formula; system; theory; remark; solute contribution to the specific grain boundary resistance [fΩ m²]; ASR (area-specific resistance) [fΩ m²]; electron reflection coefficient R (mean) [%]; areal Landauer conductance [×10¹⁵ S/m²]
chlorine impurity at a Σ13 (431)/[-111] symmetric tilt grain boundary in face-centered cubic copper; substituting for Cu, 1.02 solute atoms per nm²; r2SCAN + Landauer transport; "this method missed its lab check on pure metals' clean boundaries; may not be converged"; 0.146; 0.288; 25.0; 0.8682
(21-31) twin boundary in hcp ruthenium containing phosphorus impurities; interstitial, 3.21 solute atoms per nm²; LAK + Landauer transport; "the same calculation in r2SCAN missed its lab check on pure metals' clean boundaries; may not be converged"; -0.033; 0.745; 53.0; 0.7121
Ti at the Σ9 (114)[1-10] symmetric tilt grain boundary in bcc Mo; substituting for Mo, 1.19 solute atoms per nm²; LAK + Landauer transport; "the same calculation in r2SCAN missed its lab check on pure metals' clean boundaries; may not be converged"; -0.021; 0.938; 52.6; 0.5610
C-decorated Σ5 (310)[001] symmetric tilt GB in face-centred cubic Ir; interstitial, 4.28 solute atoms per nm²; PBEsol + Landauer transport; "the same calculation in r2SCAN missed its lab check on pure metals' clean boundaries; the functionals differ widely on the added resistance; may not be converged"; 0.039; 0.823; 62.8; 0.7640